Calculated properties

At the mBEEF level, Ta3NbW2C3 in P3m1 (P3m1 order with 25% unlike pairs) (remark: doubtful: it includes the strain energy of another functional's geometry) shows an energy relative to the P3m1 order with 0% unlike pairs of -15.77 meV/atom.
At the PET-OMAD-S+D3(BJ) (machine-learned potential) level, W3S2Se2Te2 in P3m1 (P3m1 site ordering, fraction of unlike pairs = 4%) shows an energy relative to the P3m1 order with 0% unlike pairs of -0.199 meV/atom.
According to mBEEF, WMo3S4Se2Te2 in P3m1 (P3m1 order with 4% unlike pairs) (remark: doubtful: it includes the strain energy of another functional's geometry) has an energy relative to the P3m1 order with 0% unlike pairs of 0.305 meV/atom.
At the Hartree-Fock level, Rb2SnPbAsBi in P3m1 (P3m1 site ordering, fraction of unlike pairs = 50%) (remark: doubtful: it includes the strain energy of another functional's geometry) shows an energy relative to the P3m1 order with 0% unlike pairs of 2.163 meV/atom.
At the optPBE-vdW level, Nb2SSeTe2 in P3m1 (P3m1 site ordering, fraction of unlike pairs = 10%) (remark: doubtful: it includes the strain energy of another functional's geometry) shows an energy relative to the P3m1 order with 0% unlike pairs of -2.548 meV/atom.
According to r2SCAN, V3WSi2C6 in P3m1 (P3m1 order with 8% unlike pairs) (remark: doubtful: it includes the strain energy of another functional's geometry) has an energy relative to the P3m1 order with 0% unlike pairs of -2.270 meV/atom.